Simulation summary

We ran r2SCAN+rVV10 on monoclinic Ga$_{3}$Se$_{4}$ [P2/c] and found that its crystallographic density D$_{x}$ is 4.91 g/cc, its E$_{hull}$ (compound itself excluded from the hull) is 29 meV per atom and its E$_{coh}$ per atom is 3.50 eV atom⁻¹.
When monoclinic Tm$_{2}$GeTe$_{4}$ [C2/m] is calculated with r2SCAN+rVV10, the crystallographic density D$_{x}$ is 6.93 g/cc and the E$_{hull}$ (compound itself excluded from the hull) is 55 meV per atom.
We ran DFT-r2SCAN on tetragonal ErMn$_{2}$Ge$_{2}$ [I4/mmm] and found that its crystallographic density D$_{x}$ is 7.91 g/cc, its E$_{hull}$ (compound itself excluded from the hull) is -39 meV per atom and its density of states at the Fermi level is 0.51 per eV per atom.
When ZnSn2SiO5 [P-1] is calculated with r2SCAN+rVV10, the crystallographic density D$_{x}$ is 4.89 g/cc, the E$_{hull}$ (compound itself excluded from the hull) is 121 meV per atom and the E$_{coh}$ per atom is 5.00 eV atom⁻¹.
We ran DFT-r2SCAN on RbN [C2/m] and found that its crystallographic density D$_{x}$ is 2.21 g/cc, its E$_{hull}$ (compound itself excluded from the hull) is 13 meV per atom, its E$_{coh}$ per atom is 2.90 eV atom⁻¹ and its density of states at the Fermi level is 0.52 per eV per atom.
We ran DFT-PBEsol on orthorhombic Fe$_{11}$Ni$_{9}$Si$_{12}$ [Amm2] and found that its crystallographic density D$_{x}$ is 7.01 g/cc, its E$_{hull}$ (compound itself excluded from the hull) is 94 meV per atom and its density of states at the Fermi level is 0.59 per eV per atom.
We ran r2SCAN+rVV10 on monoclinic Ge$_{2}$S$_{3}$F$_{2}$ [P2$_{1}$/c] and found that its crystallographic density D$_{x}$ is 3.14 g/cc, its E$_{hull}$ (compound itself excluded from the hull) is 5 meV per atom and its E$_{coh}$ per atom is 3.90 eV atom⁻¹.
When HBO2 [P212121] is calculated with r2SCAN+rVV10, the crystallographic density D$_{x}$ is 2.72 g/cc, the E$_{hull}$ (compound itself excluded from the hull) is 54 meV per atom and the E$_{coh}$ per atom is 5.57 eV atom⁻¹. In experiments on HBO2 (I, cubic, P-43n), the density is 2.486 g/cm³.